Calculations on amorphous Si$_{0.378}$B$_{0.317}$C$_{0.305}$:H (18 at.% H, 1.835 g/cm3) with r2SCAN+rVV10 (remark: a learned potential made the glass) yield a Young modulus of 90.230 GPa, an average bond length of 1.916 Å, an energy of formation of 0.266 eV per atom and a scalar pressure of -2.921 GPa.
With r2SCAN+rVV10, we obtain for amorphous C53Si47 at 2.563 g/cm³ (remark: a learned potential made the glass) a Young modulus of 240.748 GPa, an average bond length of 1.910 Å, an energy of formation of 0.273 eV per atom and a scalar pressure of -11.289 GPa.
Calculations on amorphous B-N (32 at.% N, balance B, 3.021 g/cm3) with r2SCAN+rVV10 (remark: a learned potential made the glass) yield a Young modulus of 559.355 GPa, a mean coordination number of 4.495, an average bond length of 1.643 Å, an energy of formation of -0.433 eV per atom and a scalar pressure of 10.431 GPa.
Calculations on amorphous SiN$_{0.235}$ (2.289 g/cm3) with r2SCAN+rVV10 (remark: a learned potential made the glass) yield a Young modulus of 123.510 GPa, an average bond length of 2.208 Å, an energy of formation of -0.089 eV per atom and a scalar pressure of -4.131 GPa.
Calculations on amorphous Si68H14O10N8 at 2.371 g/cm³ with r2SCAN+rVV10 (remark: a learned potential made the glass) yield a Young modulus of 101.501 GPa, an average bond length of 2.156 Å, an energy of formation of -0.349 eV per atom and a scalar pressure of 2.715 GPa.
Calculations on amorphous SiN$_{0.205}$ (2.444 g/cm3) with r2SCAN+rVV10 (remark: a learned potential made the glass) yield a Young modulus of 129.432 GPa, a mean coordination number of 3.814, an average bond length of 2.203 Å, an energy of formation of -0.051 eV per atom and a scalar pressure of -0.647 GPa.
Calculations on amorphous B$_{0.536}$N$_{0.464}$:H (31 at.% H, 2.405 g/cm3) with r2SCAN+rVV10 (remark: a learned potential made the glass) yield a Young modulus of 282.043 GPa, a mean coordination number of 3.668, an average bond length of 1.537 Å, an energy of formation of -0.561 eV per atom and a scalar pressure of 12.547 GPa.
Calculations on amorphous C53H47 at 1.738 g/cm³ with r2SCAN+rVV10 (remark: a learned potential made the glass) yield a Young modulus of 96.772 GPa, a mean coordination number of 3.448, an average bond length of 1.479 Å, an energy of formation of 0.091 eV per atom and a scalar pressure of 7.067 GPa.